DFT results

Within r2SCAN+rVV10 with HSE06 band edges, a KF(100)/Gd₂O₃(110) heterostructure (remark: 4f levels left out) is found to have a valence band discontinuity ΔEv (positive if higher in the film) of -3.24 eV and a conduction band discontinuity ΔEc (positive if higher in the film) of -0.231 eV.
P4/nmm WO3(001) on P21/c La2Si2O7(011) was studied in r2SCAN+rVV10 with HSE06 band edges, where its valence band discontinuity ΔEv (positive if higher in the film) equals -1.48 eV and its conduction band discontinuity ΔEc (positive if higher in the film) equals -6.77 eV.
Within r2SCAN+rVV10 with HSE06 band edges, a V₂O₅(001)/hexagonal CdS(10-10) heterostructure is found to have a valence band discontinuity ΔEv (positive if higher in the film) of -2.12 eV and a conduction band discontinuity ΔEc (positive if higher in the film) of -1.47 eV.
Within r2SCAN+rVV10 with HSE06 band edges, a cubic GaN(110)/CaMg₂N₂(0001) heterostructure is found to have a valence band discontinuity ΔEv (positive if higher in the film) of -0.911 eV and a conduction band discontinuity ΔEc (positive if higher in the film) of -1.21 eV.
Within r2SCAN+rVV10 with HSE06 band edges, a SnTe(100)/MnTe(10-10) heterostructure is found to have a valence band discontinuity ΔEv (positive if higher in the film) of 0.973 eV and a conduction band discontinuity ΔEc (positive if higher in the film) of 0.163 eV.
Within r2SCAN+rVV10 with HSE06 band edges, a hexagonal GaN(11-20)/Cu₂ZnSnS₄(100) heterostructure is found to have a valence band discontinuity ΔEv (positive if higher in the film) of -1.41 eV and a conduction band discontinuity ΔEc (positive if higher in the film) of 0.456 eV.
Within r2SCAN+rVV10 with HSE06 band edges, a CaO₂H₂(0001)/NiBr₂(0001) heterostructure is found to have a valence band discontinuity ΔEv (positive if higher in the film) of 1.03 eV and a conduction band discontinuity ΔEc (positive if higher in the film) of 3.89 eV.
a BP(110)/Ta₂O₅(110) heterostructure was studied in r2SCAN+rVV10 with HSE06 band edges, where its valence band discontinuity ΔEv (positive if higher in the film) equals 2.84 eV and its conduction band discontinuity ΔEc (positive if higher in the film) equals 0.107 eV.